Computed values

With r²SCAN+U, we obtain for NiGa₂CrO₆ [No. 15] (calculated at 300 K) a phonon frequency below which 50% of the heat is carried for a grain size of 100 nm of 97 cm^-1 and a phonon frequency below which 90% of the heat is carried for a grain size of 100 nm of 231 cm^-1.
Calculations on Rb₂(N₃)I [No. 127] with r²SCAN and r²SCAN+rVV10 yield a high-frequency dielectric constant of 2.80, an ε_ion of 2.68, an index of refraction (n) of 1.67, a birefringence magnitude of 0.122, an optical reflectivity at photon energies below E_g of 0.063 and an optical polarizability of 13.7 Å³ per formula unit.
Calculations on holes in La₂TeS₂ [No. 164] with r²SCAN + SOC yield a Seebeck coefficient at 600 K and a carrier concentration of 1e+18 cm⁻³ of 622 μV/K, a Seebeck coefficient at 600 K and a carrier concentration of 1e+19 cm⁻³ of 426 μV/K, a Seebeck coefficient at 600 K and a carrier concentration of 1e+20 cm⁻³ of 248 μV/K and a Seebeck coefficient at 600 K and a carrier concentration of 1e+21 cm⁻³ of 118 μV/K.
With r²SCAN + SOC, we obtain for Cu₂TiTe₃ [No. 12] (remark: The undoped crystal's own electrons and holes change the coefficient by 10 μV/K or more up to 10²⁰ per cm³ at 300 K, up to 10²⁰ at 600 K and up to 10²⁰ at 900 K, and the second set's often at heavier doping and lower temperature too. Those values hang on the overlap, and on giving electrons and holes the same relaxation time. r2SCAN can close a real gap. HSE06 gives these bands a gap of 0.32 eV) a σ/τ in the direction of maximum conductivity at zero doping and T = 300 K of 5.9 ×10¹⁸ per Ω m s, a σ/τ in the direction of maximum conductivity at zero doping and T = 600 K of 13 ×10¹⁸ per Ω m s, a σ/τ in the direction of maximum conductivity at zero doping and T = 900 K of 20 ×10¹⁸ per Ω m s, a σ/τ (no doping, second principal direction, T = 300 K) of 1.2 ×10¹⁸ per Ω m s, a σ/τ (no doping, second principal direction, T = 600 K) of 3.8 ×10¹⁸ per Ω m s and a σ/τ (no doping, second principal direction, T = 900 K) of 6.9 ×10¹⁸ per Ω m s.
With r2SCAN meta-GGA, we obtain for SrHfO3 [Pnma] an average static dielectric constant of 27.9, an average polar optical phonon energy ħω_po of 70 meV and a mean phonon energy of 37 meV. In the lab, it shows a static permittivity of 31 (ceramic, at 1 MHz).
Calculations on cubic perovskite RbVF₃ with r²SCAN+U yield a Rb-projected mean phonon frequency of 94 cm^-1, a V-projected mean phonon frequency of 265 cm^-1 and a F-projected mean phonon frequency of 259 cm^-1.
With r2SCAN meta-GGA, we obtain for La₂MgSnO₆ [No. 14] (calculated at 300 K) a cutoff frequency for 50% of the phonon heat transport of 50 cm^-1 and a cutoff frequency for 90% of the phonon heat transport of 135 cm^-1.
Calculations on MgSn(AsO₄)₂ [No. 12] (calculated at 600 K) with r2SCAN meta-GGA yield a lattice thermal conductivity of 4.4 W/m-K, an isotope-pure lattice thermal conductivity (LTC) of 4.4 W/m-K, a lattice thermal conductivity κ_L for 100 nm grains of 3.5 W/m-K, a lattice thermal diffusivity of 1.4 mm²/s, a heat capacity at constant volume (C_v) of 3.04 MJ/(m³ K) and a mode-heat-capacity-weighted average anharmonic linewidth as a percentage of frequency of 3.6.